DFT results

Q: What does r2SCAN give for Cl substituting for O in rutile GeO₂ (P4₂/mnm, #136) (net charge +1 e)?
A: The d(Cl–Ge) for the 3 closest Ge atoms is 2.19 Å.